Calculated properties

formula; space group; system; method; remark; result
orthorhombic CaAu2; Imma; -; r2SCAN+D3(BJ); -; density of states N(E) averaged over approximately EF ± 0.2 eV 0.294 states/eV per atom
orthorhombic TaCo5; Cmmm; -; WC; -; "density of states N(E) averaged over approximately EF ± 0.2 eV 1.073 states/eV per atom; degree of spin polarisation around EF -40.06 %; maximum spin magnetic moment on a single atom 1.325 μB"
rhombohedral Ga3AlN3Sb; R3m; -; optB88-vdW; -; density of states N(E) averaged over approximately EF ± 0.2 eV 0.290 states/eV per atom
trigonal Ta3V3CN2; P3m1; -; GGA-PBEsol; -; "density of states N(E) averaged over approximately EF ± 0.2 eV 0.499 states/eV per atom; Voigt–Reuss–Hill shear modulus 137.4 GPa; Young's modulus (Voigt–Reuss–Hill average) 350.6 GPa; C11 483.2 GPa; C12 140.1 GPa; C13 159.5 GPa"
monoclinic TaWSe3S; Pm; biaxially strained by -0.75% in the (001) plane; LDA; -; density of states N(E) averaged over approximately EF ± 0.2 eV 0.524 states/eV per atom
cubic SrAg2Y; Fm-3m; in the SrMg2Y lattice; LDA; -; "density of states N(E) averaged over approximately EF ± 0.2 eV 0.860 states/eV per atom; mean carrier speed at the Fermi energy 4.855 10⁵ m/s"
rhombohedral ZnPbAs2; R3m; in the ZnSnAs2 lattice; LDA; -; density of states N(E) averaged over approximately EF ± 0.2 eV 0.131 states/eV per atom
SrZn; Cmcm; on the lattice of SrAl; HSE; -; "density of states N(E) averaged over approximately EF ± 0.2 eV 0.735 states/eV per atom; mean carrier speed at the Fermi energy 4.817 10⁵ m/s"
monoclinic Nb6Cr; C2/m; -; vdW-DF-cx; -; density of states N(E) averaged over approximately EF ± 0.2 eV 1.278 states/eV per atom
trigonal Ge6SiC; P3m1; biaxially strained by -1.5% in the (0001) plane; HSE; -; "density of states N(E) averaged over approximately EF ± 0.2 eV 0.060 states/eV per atom; energy relative to the unstrained structure 5.702 meV/atom; mean in-plane stress σ∥ (positive = tensile) -3.184 GPa"
orthorhombic WVGe2Si2; Amm2; -; GGA-PBEsol; -; "density of states N(E) averaged over approximately EF ± 0.2 eV 0.350 states/eV per atom; Voigt–Reuss–Hill shear modulus 151.3 GPa; Young's modulus (Voigt–Reuss–Hill average) 358.2 GPa; isotropically averaged Drude plasma energy 3.731 eV; ρ0λ averaged over transport directions 16.71 10⁻¹⁶ Ω m²; Poisson's ratio (Hill) 0.184"
hexagonal Zr3CoNi2Ga3; P-62m; -; optB86b-vdW; -; density of states N(E) averaged over approximately EF ± 0.2 eV 0.687 states/eV per atom
orthorhombic TiNbCu3Al; Amm2; -; HSE12s; -; density of states N(E) averaged over approximately EF ± 0.2 eV 0.431 states/eV per atom
cubic Li2AgSn; F-43m; -; vdW-DF2; -; "density of states N(E) averaged over approximately EF ± 0.2 eV 0.305 states/eV per atom; mean carrier speed at the Fermi energy 9.093 10⁵ m/s; isotropically averaged Drude plasma energy 5.927 eV; ρ0λ averaged over transport directions 13.19 10⁻¹⁶ Ω m²"
orthorhombic Ti2MoSn; Cmcm; -; AM05; -; density of states N(E) averaged over approximately EF ± 0.2 eV 0.449 states/eV per atom
LaYBi2; R-3m; +1% biaxial strain in the (10-10) plane; rev-vdW-DF2; -; "density of states N(E) averaged over approximately EF ± 0.2 eV 0.151 states/eV per atom; mean carrier speed at the Fermi energy 5.390 10⁵ m/s"
monoclinic GeSi3C6; Cm; at 5 GPa; HSE; -; density of states N(E) averaged over approximately EF ± 0.2 eV 0.107 states/eV per atom
rhombohedral CoPtSi4; R-3m; -; HSE; -; "density of states N(E) averaged over approximately EF ± 0.2 eV 0.152 states/eV per atom; Voigt–Reuss–Hill shear modulus 54.33 GPa; Young's modulus (Voigt–Reuss–Hill average) 148.4 GPa; C11 261.8 GPa; C12 130.7 GPa; C13 153.6 GPa"
Mn3BiI3; Pm; on the lattice of Zn3BiI3; r²SCAN; -; "density of states N(E) averaged over approximately EF ± 0.2 eV 0.310 states/eV per atom; degree of spin polarisation around EF -80.35 %; maximum spin magnetic moment on a single atom 4.594 μB"
LaYInZn; F-43m; -; SCAN+rVV10; -; "density of states N(E) averaged over approximately EF ± 0.2 eV 0.801 states/eV per atom; mean carrier speed at the Fermi energy 3.180 10⁵ m/s"
orthorhombic VW; Cmme; -; GGA-PBEsol; -; "density of states N(E) averaged over approximately EF ± 0.2 eV 0.789 states/eV per atom; mean carrier speed at the Fermi energy 4.885 10⁵ m/s; Voigt–Reuss–Hill shear modulus 109.8 GPa; Young's modulus (Voigt–Reuss–Hill average) 288.4 GPa; Poisson's ratio (Hill) 0.314; longitudinal sound velocity vl (polycrystalline) 5.467 km s⁻¹"
tetragonal LaMn2AlGaB; P4mm; -; LDA; -; "density of states N(E) averaged over approximately EF ± 0.2 eV 0.762 states/eV per atom; degree of spin polarisation around EF -28.12 %; maximum spin magnetic moment on a single atom 1.069 μB"
YRh2GeAs; I4mm; -; LDA; -; density of states N(E) averaged over approximately EF ± 0.2 eV 0.588 states/eV per atom
Pd4PtAg4; I4/mmm; +2% uniaxial strain along [001]; AM05; -; "density of states N(E) averaged over approximately EF ± 0.2 eV 0.532 states/eV per atom; energy relative to the unstrained structure 1.485 meV/atom; uniaxial stress σ (positive in tension) 1.512 GPa"
orthorhombic V3Pb; Cmcm; -; r²SCAN; -; density of states N(E) averaged over approximately EF ± 0.2 eV 0.883 states/eV per atom
tetragonal Zr2RuIn; P4/mmm; at 4 GPa; WC; -; "density of states N(E) averaged over approximately EF ± 0.2 eV 0.789 states/eV per atom; mean carrier speed at the Fermi energy 2.717 10⁵ m/s"
cubic Au3Cu; Pm-3m; -; GGA-PBEsol; doubtful: the k-mesh, or the interpolation on it, may be too coarse; "density of states N(E) averaged over approximately EF ± 0.2 eV 0.319 states/eV per atom; mean carrier speed at the Fermi energy 8.201 10⁵ m/s"
hexagonal ScPtGa; P-6m2; -; GGA-PBEsol; -; "density of states N(E) averaged over approximately EF ± 0.2 eV 0.579 states/eV per atom; mean carrier speed at the Fermi energy 4.577 10⁵ m/s; Voigt–Reuss–Hill shear modulus 50.10 GPa; Young's modulus (Voigt–Reuss–Hill average) 133.0 GPa; C11 266.3 GPa; C12 149.6 GPa"
monoclinic GaAl3N3As; Cm; -; LDA; -; density of states N(E) averaged over approximately EF ± 0.2 eV 0.093 states/eV per atom
orthorhombic AgAl7; Cmmm; -; r²SCAN; doubtful; density of states N(E) averaged over approximately EF ± 0.2 eV 0.306 states/eV per atom
tetragonal LaRh2Si2N; I4/mmm; -; HSE; -; density of states N(E) averaged over approximately EF ± 0.2 eV 0.254 states/eV per atom
hexagonal VMo3N4; P-6m2; shear strain of +2.4% between the [0001] and [1-100] directions; SOGGA11; -; density of states N(E) averaged over approximately EF ± 0.2 eV 0.370 states/eV per atom